[r2SCAN] Cs3Na(CO3)2 in P-3m1: electron effective mass = 0.55 m0
[r2SCAN+rVV10] C₄H₄CdCl₂N₆ in #15: electron effective mass = 6.50 m0